Calculated properties

Compound  Space group  Case  Method  Remark  Result
FeIr4ZnGa2  P4/mmm  neutral Ir-on-Ga antisite (site 1 of 2), 32-atom cell, from the pure elements  SevenNet-l3i5 (machine-learned potential)  doubtful: it relaxed to a cell whose proportions differ from the given one's by over 8%  formation energy 0.38 eV
ZrTi2Sn2S10  C2/m  sheet, 2 layers  HSE06+D3(BJ)  -  computed band gap 1.33 eV
LaPt2Ge  Pnma  (100) surface, 11.4 Å film  PET-OMAD-S (machine-learned potential)  -  surface energy 1.22 J/m2
monoclinic Cu2ZrS3  P21/m, monoclinic  nanosheet, 3 layers  HISS  -  ionization energy 6.34 eV
trigonal CaRu2O6  P-31m, trigonal  V(O)⁰, 27-atom cell  r²SCAN  -  net spin moment of the cell 6 μB
orthorhombic Mg2Rh3Si  Cmmm, orthorhombic  (010) face, 12.7 Å film  r²SCAN  -  work function 4.43 eV
monoclinic Ca2Rh2Sb  C2/c, monoclinic  (100) face, 4.8 Å film  MACE-MPA-0 (machine-learned potential)  -  surface energy 0.91 J/m2
HgGaAlS3Se  P1  -  HSE06  -  computed widest gap near the Fermi level 2.580 eV; computed gap between filled and empty levels 2.580 eV
hexagonal CsMo3S3  P63/m, hexagonal  (0001) face, 8.8 Å film  HISS+SOC  -  electron affinity 3.96 eV
orthorhombic PtGeTe  Pca21, orthorhombic  (010) face, 12.6 Å film  PBEsol  -  surface energy 0.71 J/m2
Sr2Nb2O7  C2/m  (110) surface, 16.9 Å film  PBEsol  -  ionization energy 6.21 eV
tetragonal ordered In0.25Al0.75P  P-4m2, tetragonal  V(In)⁰, 64-atom cell  LDA  -  net spin moment of the cell 0.950 μB; largest spin moment on one atom 0.072 μB
Ta5Ru  -  (010)-oriented film, about 14 Å thick ({110} on the underlying cubic axes), with Hf for the outermost Ta  r²SCAN  -  work function 4.65 eV
tetragonal BaEu3H4Cl4  I4mm, tetragonal  -  HSE06  -  computed band gap 2.59 eV
orthorhombic Nb5Cr  Cmmm, orthorhombic  (010) face, 20.0 Å film  PBEsol  -  computed band gap 0.00 eV
NiMn2O4  Imma  neutral O vacancy (next to 2 Mn and 2 Ni), 28-atom cell  PBEsol  -  net spin moment of the cell 0.001 μB; largest spin moment on one atom 4.133 μB
monoclinic Rb2Li2ZrTe4  C2, monoclinic  V(Li)⁰ (site 2 of 2), 36-atom cell, from the pure elements  PET-OMat-S (machine-learned potential)  -  formation energy 2.05 eV
monoclinic CaMg2Zn9  C2/m, monoclinic  Ca(Mg)⁰, 36-atom cell  PBEsol  -  density of states within about 0.4 eV of the Fermi level 0.297 states/eV per atom
tetragonal BaSrMnO4  I4mm, tetragonal  Al(Mn), 1 in 4  r²SCAN  -  lattice constant a 3.863 Å; lattice constant c 12.90 Å; mean distance from the doped site to its 6 nearest neighbours 1.941 Å; change in volume per atom 0.188 %
rhombohedral ordered Cd0.25Zn0.75Se0.25Te0.75  R3m, rhombohedral  I(Te) (site 3 of 3), 1 in 12  r²SCAN  -  substitution energy 1.41 eV
orthorhombic Y2IrNiAl  Imm2, orthorhombic  V(Ni)⁰, 30-atom cell, from the pure elements  PBEsol  -  formation energy 1.67 eV
tetragonal Rb2HgGeSe4  I-4, tetragonal  -  PBEsol  doubtful: the cell is unstable against strain in DFT  elastic constant C11 40.78 GPa; elastic constant C12 27.69 GPa; elastic constant C13 15.24 GPa; elastic constant C33 21.59 GPa; elastic constant C44 7.87 GPa
orthorhombic Ag2CdSiSe2Te2  Fmm2, orthorhombic  As(Te), 1 in 8  r²SCAN  -  substitution energy 0.75 eV
Ta3Ti2V2C7  R-3m  F substituting for C (next to 6 Ta), 14.3% F  PBEsol+DMFT  -  largest lasting moment of a d shell in the paramagnet 0.139 μB; largest instantaneous moment of a d shell 1.750 μB
orthorhombic Ba2As  Pnma, orthorhombic  Sn(As), 1 in 8  PBEsol  -  substitution energy 0.73 eV
tetragonal Au14ZnIn  P4/mmm, tetragonal  -  r²SCAN  -  lattice constant a 5.830 Å; lattice constant c 8.252 Å
tetragonal Pd2CuSn  P4/mmm, tetragonal  Cu(Sn)⁰, 32-atom cell, from the pure elements  r2SCAN+D3(BJ)  -  formation energy 0.56 eV
CoPtO4  I41md  Cu substituting for Co, 1 in 4  PBEsol  -  density of states within about 0.4 eV of the Fermi level 0.652 states/eV per atom; spin polarisation near the Fermi level -15.46 %; net spin moment of the cell 6.414 μB; largest spin moment on one atom 0.930 μB
Pt4Cu  I4/m  (100) surface, 9.1 Å film  MS-B86bl  -  work function 5.10 eV
pyrite-type SiN2  -  (110) face, 7.9 Å film  HSE06  -  computed band gap 1.75 eV
PdAg5  Cmmm  (010) surface, 12.0 Å film  PBEsol  -  density of states within about 0.2 eV of the Fermi level 0.297 states/eV per atom
Ga4BP4Sb  -  (11-20)-oriented film, about 8 Å thick (on the ordered crystal's own axes)  HSE06  doubtful: this k-mesh is coarse for a metal  ionization energy 5.10 eV